ruthenium aluminide (RuAl) (Pm-3m), fully relaxed (110)[001] shear deformation | r²SCAN (remark: run without spin, though a magnetic state lies lower at the highest stress) | Ru-Al bond length (most elongated bond of this type) under a shear strain of 17.5% 2.863 Å